Calculated properties

TiFeCoSn (F-43m); r²SCAN; small-sphere absorption in water over the 400–700 nm range: 9.9 μm²/μm³; small-sphere absorption in water over the 700–1350 nm range: 5.2 μm²/μm³
MoAl6 (Cmcm); r²SCAN; small-sphere absorption in water over the 400–700 nm range: 7.0 μm²/μm³; small-sphere absorption in water over the 700–1350 nm range: 3.9 μm²/μm³
Ba3Pd2Ag4 (C2/m); r²SCAN; small-sphere absorption in water over the 400–700 nm range: 25 μm²/μm³; small-sphere absorption in water over the 700–1350 nm range: 7.3 μm²/μm³
CrB-type ScSi (Cmcm); r²SCAN; small-sphere absorption in water over the 400–700 nm range: 13 μm²/μm³; small-sphere absorption in water over the 700–1350 nm range: 7.7 μm²/μm³
LaCu2GaAl (I-4m2); r²SCAN; small-sphere absorption in water over the 400–700 nm range: 20 μm²/μm³; small-sphere absorption in water over the 700–1350 nm range: 6.2 μm²/μm³
Mg2Ni3Ir (R-3m); r²SCAN; small-sphere absorption in water over the 400–700 nm range: 19 μm²/μm³; small-sphere absorption in water over the 700–1350 nm range: 4.0 μm²/μm³
Hf2RuIn (P4/mmm); r²SCAN; small-sphere absorption in water over the 400–700 nm range: 11 μm²/μm³; small-sphere absorption in water over the 700–1350 nm range: 3.6 μm²/μm³
Mg3In3Sn (P63/m); r²SCAN; small-sphere absorption in water over the 400–700 nm range: 3.8 μm²/μm³; small-sphere absorption in water over the 700–1350 nm range: 1.0 μm²/μm³
ordered IrGe0.5Si0.5 (Pmn21); r²SCAN; small-sphere absorption in water over the 400–700 nm range: 9.5 μm²/μm³; small-sphere absorption in water over the 700–1350 nm range: 8.1 μm²/μm³
HfInH (P-6m2); r²SCAN; small-sphere absorption in water over the 400–700 nm range: 13 μm²/μm³; small-sphere absorption in water over the 700–1350 nm range: 7.5 μm²/μm³
AuGeAs2 (I-42d); r²SCAN; small-sphere absorption in water over the 400–700 nm range: 16 μm²/μm³; small-sphere absorption in water over the 700–1350 nm range: 8.0 μm²/μm³
Sr3Au2Ge4 (C2/m); r²SCAN; small-sphere absorption in water over the 400–700 nm range: 14 μm²/μm³; small-sphere absorption in water over the 700–1350 nm range: 6.3 μm²/μm³